Computed values

r²SCAN predicts that TiCu2Al on ZnO(000-1) has an interfacial energy of -1.95 J/m2. r²SCAN predicts that the InAlAs2(001)–Cr3Si interface has an interfacial energy of 1.98 J/m2. r²SCAN gives V4As3 on CdS(10-10) an interfacial energy of 0.57 J/m2. r²SCAN gives the Ge(001)–YPd3 interface an interfacial energy of 0.15 J/m2. r²SCAN predicts that the AlSb(110)–Ru2Si interface has an interfacial energy of 0.85 J/m2. r²SCAN predicts that Zr5Si3 on Si(110), with segregated Pd has an interfacial energy of 0.36 J/m2. r²SCAN predicts that the H-terminated diamond(110)–Nb3Pt interface has an interfacial energy of 1.50 J/m2. r²SCAN predicts that TiAl3 on AlN(10-10) has an interfacial energy of 2.16 J/m2.